| Formula | Space group | Case | experiment | Functional | Remark | Effective mass of electrons [m_0] |
|---|---|---|---|---|---|---|
| Ga₄S₂SeTe | #156 | - | - | PBE+D3(BJ) | - | 0.14 |
| AsGa₄InP₄ | #160 | - | - | r2SCAN | - | 0.17 |
| Ge₂Si | #119 | (110)-plane biaxial strain: +1% | - | LDA | doubtful: the gap is so narrow that the bands may be inverted | 0.26 |
| CdCu₄MnSe₈Si₂ | #6 | - | - | PBEsol | - | 0.08 |
| Al₂B₂N₃P | #25 | - | - | PBE | - | 0.36 |
| defect chalcopyrite ZnGa2Se4 | I-4 | +2% biaxial strain in the (001) plane | - | r2SCAN | - | 0.17 |
| AlO₄P | #152 | in the FePO₄ lattice | - | LDA | - | 0.53 |
| CdS₂Zn | #156 | +1.5% [11̄00] uniaxial strain | - | GLLB-SC | - | 0.18 |
| InSe | - | freestanding sheet, +4.8% in-plane biaxial strain | - | rSCAN | - | 0.18 |
| Ge₃N₈Si₃ | #5 | - | - | PBEsol | - | 0.35 |
| O₆Pb₂TiZr | #107 | (001)-plane biaxial strain: +2% | - | PBEsol | doubtful | 0.86 |
| O₂Si | #180 | - | O2Si (amorphous): electron mass = 0.5 m_e (film, tunnelling effective mass, thermally grown thin oxide, Fowler-Nordheim tunnelling) | AM05 | - | 0.53 |
| Lu2CH2 | I-4m2 | on the lattice of Y2CH2 | - | r2SCAN | doubtful: the k-points may have missed a band edge, or a crossing of bands | 1.74 |
| LiNaO₆Ta₂ | #146 | - | - | mBJ | doubtful | 1.12 |
| Br₄Li₂Pd | #123 | - | - | r2SCAN | - | 0.61 |
| PSi | - | freestanding sheet, +1% in-plane biaxial strain | - | LAK | - | 0.29 |
| β-CK₂O₃ | - | - | - | PBE | - | 0.60 |
| Cd3MnTe4 | Pmm2 | - | - | PBEsol | - | 0.13 |
| C₅PbSi₄ | #160 | (0001)-plane biaxial strain: -1.2% | - | GFN1-xTB (tight binding) | - | 0.43 |
| Hf₂S₈TiZr | #10 | (001)-plane biaxial strain: -3% | - | GLLB-SC | doubtful | 0.50 |
| O₄SiTi | #216 | - | - | r2SCAN | - | 3.75 |
| Cd2VAsO7 | C2/m | C2/m order with 100% unlike pairs | - | LDA | - | 1.86 |
| AlInMgO₄ | #74 | - | - | PBEsol | - | 0.30 |
| Ga₅N₆Sc | #156 | - | - | PBE | - | 0.19 |